First-principles data

bare monoclinic HfO2(001), C atom (bonded to 3 H and Si; one of 3 alike) of intact adsorbed SiHMe3, coverage 0.95 per nm² / HSE06 ΔSCF on r2SCAN+rVV10 geometries (remark: its lab check passed, but had no case like this; the surface is metastable, as it has a lower form; at best metastable, as a reacted form is lower) / core-level C 1s binding energy (from the vacuum level of the adsorbate-free surface, calibrated to one measured line) 289.96 eV
α-cristobalite SiO2(101) with 4.9 single silanols per nm², C atom (in C8H21HfN2S; bonded to 3 H and C; one of 4 alike) of the adsorbed product of the step O-Hf(NEt2)3* + H2S → O-Hf(NEt2)2(SH)* + HNEt2 (earlier: Hf(NEt2)4 binds at O-H and loses NEt2 as HNEt2), coverage 0.61 per nm² / PBEsol ΔSCF on r2SCAN+rVV10 geometries (remark: its lab check passed, but had no case like this; the product may have lower forms) / core-level C 1s binding energy (from the vacuum level of the adsorbate-free surface, calibrated to one measured line) 289.86 eV